Calculations on KVO2 in P41212 with r²SCAN yield a maximum on-site magnetic moment of 1.45 μ_B, a μ_0M_s of 0.36 T, an abs(P(EF)) of 100 % and an E(lowest non-FM order) − E(FM) of 10 meV per magnetic atom.

Calculations on As2O3 in F-43m with r²SCAN+D4 yield a formation enthalpy of -0.76 eV per atom. When As2O3 (phase not stated) is measured, the formation enthalpy is -154.1 kcal/mol (298 K).

With r²SCAN+U, we obtain for CsFe2O4 in C2 a mean atomic volume of 19.3 Å^3/atom.

Calculations on ZnMnS2 in P-4m2 with r²SCAN yield a formation enthalpy of -1.05 eV per atom.

Calculations on Ni3BeAl3 in R-3 with a learned potential, on a structure that the potential relaxed and DFT didn't yield a MLIP-relaxed volume (no DFT relaxation) of 11.42 Å^3/atom, a MLFF formation energy E_form of the MLFF-optimised structure without DFT re-optimisation of -0.522 eV per atom and a ML-potential decomposition energy (negative if stable, structure relaxed by the potential and not by DFT) of 68 meV per atom.

Calculations on KIO3 in R3 with DD-r²SCANH with spin-orbit coupling yield a lowest direct band-to-band transition energy minus band gap in DD-r2SCANH of 0.00 eV.

Calculations on Sr2FeO2(BO3) in Ima2 with r²SCAN+U yield a net magnetic moment μ of 0.00 μ_B/atom.

With r²SCAN, we obtain for Ba3SrCuO5 in Pmmn a mass per unit volume of 5.93 g/cm3, a ΔE vs. competing phases of 22 meV per atom and an energy of cohesion of 5.04 eV per atom.

With r²SCAN+rVV10, we obtain for Mn5Rh4Te4 in P-43m a mean atomic volume of 18.2 Å^3/atom.

With PBE, we obtain for CsBC2O6 in C2 a calculated min. direct gap of 5.48 eV.

With HSE06, we obtain for RaSrSn in Pnma a calculated VBM–CBM gap of 0.45 eV.

Calculations on ordered Cs0.5Li0.5MgBi in P4/nmm with HSEsol yield a formation enthalpy of -0.57 eV per atom.